Calculated properties

According to rev-vdW-DF2, Al(CH$_{2}$CHCH$_{2}$)Cl$_{2}$ adsorbed on CoAl(110) exposing both Al and Co atoms (remark: this method missed its lab check on binding energies; some starts fell apart, so it may be short-lived) has a harmonic Gibbs free energy of adsorption at 10 Pa and 200 °C of -1.51 eV, a harmonic Gibbs free energy of adsorption at 10 Pa and 300 °C of -1.21 eV and a harmonic Gibbs free energy of adsorption at 10 Pa and 400 °C of -0.91 eV.
According to r2SCAN+rVV10//rev-vdW-DF2, SiH$_{3}$F/C54-TiSi$_{2}$(131) (Si/Ti-terminated, axis convention a < b < c) (remark: the same calculation in rev-vdW-DF2 missed its lab check on binding energies) has a harmonic Gibbs free energy of adsorption at 10 Pa and 200 °C of -0.19 eV, a harmonic Gibbs free energy of adsorption at 10 Pa and 300 °C of 0.06 eV and a harmonic Gibbs free energy of adsorption at 10 Pa and 400 °C of 0.30 eV.
At the rev-vdW-DF2 level, Al(CH$_{3}$)Cl$_{2}$ adsorbed on the Mo (111) facet (remark: this method missed its lab check on binding energies) shows a harmonic Gibbs free energy of adsorption at 10 Pa and 200 °C of -2.17 eV, a harmonic Gibbs free energy of adsorption at 10 Pa and 300 °C of -1.89 eV and a harmonic Gibbs free energy of adsorption at 10 Pa and 400 °C of -1.62 eV.
At the rev-vdW-DF2 level, CuO adsorbed on the Cu (111) facet (remark: this method missed its lab check on binding energies) shows a harmonic Gibbs free energy of adsorption at 10 Pa and 200 °C of -2.77 eV, a harmonic Gibbs free energy of adsorption at 10 Pa and 300 °C of -2.52 eV and a harmonic Gibbs free energy of adsorption at 10 Pa and 400 °C of -2.27 eV.
At the optB88-vdW//rev-vdW-DF2 level, adsorbed MoOBr on silicon-terminated MoSi$_{2}$(10$\bar{1}$1) (hexagonal polymorph) (remark: the same calculation in rev-vdW-DF2 missed its lab check on binding energies) shows a harmonic Gibbs free energy of adsorption at 10 Pa and 200 °C of -3.98 eV, a harmonic Gibbs free energy of adsorption at 10 Pa and 300 °C of -3.67 eV and a harmonic Gibbs free energy of adsorption at 10 Pa and 400 °C of -3.37 eV.
At the rev-vdW-DF2 level, CH3CCN(CH3)CH3 adsorbed on NiAl(110) exposing both Al and Ni atoms (remark: this method missed its lab check on binding energies) shows a harmonic Gibbs free energy of adsorption at 10 Pa and 200 °C of -0.71 eV, a harmonic Gibbs free energy of adsorption at 10 Pa and 300 °C of -0.39 eV and a harmonic Gibbs free energy of adsorption at 10 Pa and 400 °C of -0.07 eV.
At the r2SCAN+rVV10//rev-vdW-DF2 level, CH$_{2}$CHCHO adsorbed on the Rh (111) facet (remark: the same calculation in rev-vdW-DF2 missed its lab check on binding energies; the slab's lower magnetic state isn't used) shows a harmonic Gibbs free energy of adsorption at 10 Pa and 200 °C of -1.12 eV, a harmonic Gibbs free energy of adsorption at 10 Pa and 300 °C of -0.83 eV and a harmonic Gibbs free energy of adsorption at 10 Pa and 400 °C of -0.54 eV.
At the optB88-vdW//rev-vdW-DF2 level, SiCl$_{2}$(CH$_{3}$)$_{2}$ adsorbed on the Ru (0001) facet (remark: the same calculation in rev-vdW-DF2 missed its lab check on binding energies) shows a harmonic Gibbs free energy of adsorption at 10 Pa and 200 °C of 0.46 eV, a harmonic Gibbs free energy of adsorption at 10 Pa and 300 °C of 0.71 eV and a harmonic Gibbs free energy of adsorption at 10 Pa and 400 °C of 0.95 eV.